First-principles data

Calculations on gaseous Zr(vinyl)4⁻ (doublet, anion of: tetravinylzirconium) with ωB97X-D3(BJ) yield a center–ligand internuclear distance R(Zr–C) of 2.254 Å, a smallest angle between two Zr–C bonds at the same Zr atom of 109 degrees and a maximum bond angle θ(C-Zr-C) of 110 degrees.
With ωB97X-D3(BJ), we obtain for gaseous Zr(CF3)Cl3 (name: trichloro(trifluoromethyl)zirconium) a Zr–C separation of 2.277 Å, a center–ligand internuclear distance R(Zr–Cl) of 2.307 Å, a bond angle ∠(C–Zr–Cl) of 106 degrees and a chlorine–zirconium–chlorine angle of 113 degrees.
Calculations on gaseous Zr(tBu)Cl3⁻ (doublet, anion of: (tert-butyl)trichlorozirconium) with ωB97X-D3(BJ) yield a center–ligand internuclear distance R(Zr–C) of 2.266 Å, a center–ligand internuclear distance R(Zr–Cl) of 2.445 Å, a narrowest C–Zr–Cl angle of 97 degrees, a max. bond angle C-Zr-Cl of 122 degrees, a smallest angle between two Zr–Cl bonds at the same Zr atom of 105 degrees and a maximum bond angle θ(Cl-Zr-Cl) of 131 degrees.
With ωB97X-D3(BJ), we obtain for gaseous Zr(tBu)Cl3⁺ (doublet, cation of: (tert-butyl)trichlorozirconium) a center–ligand internuclear distance R(Zr–C) of 2.372 Å, a shortest centre–ligand Zr–Cl bond distance of 2.282 Å, a largest Zr–Cl separation between centre and ligand of 2.293 Å, a narrowest C–Zr–Cl angle of 103 degrees, a max. bond angle C-Zr-Cl of 118 degrees and a smallest angle between two Zr–Cl bonds at the same Zr atom of 109 degrees.
With ωB97X-D3(BJ), we obtain for gaseous ZrEtCl3⁻ (doublet, anion of: trichloro(ethyl)zirconium) a center–ligand internuclear distance R(Zr–C) of 2.255 Å, a center–ligand internuclear distance R(Zr–Cl) of 2.444 Å, a narrowest C–Zr–Cl angle of 95 degrees, a max. bond angle C-Zr-Cl of 126 degrees, a smallest angle between two Zr–Cl bonds at the same Zr atom of 104 degrees and a maximum bond angle θ(Cl-Zr-Cl) of 135 degrees.
With PBE0-D3(BJ), we obtain for gaseous ZrMe(OMe)3 a Zr-C bond distance, center to ligand of 2.242 Å, a Zr-O bond distance, center to ligand of 1.920 Å, a central Zr atomic charge from intrinsic atomic orbitals of 1.56 e and a net Bader charge on the Zr center of 2.53 e.
Calculations on gaseous ZrMe (name: methylzirconium) with ωB97X-D3(BJ) (remark: a ground state's spin is unsure) yield a Zr–C separation of 2.161 Å.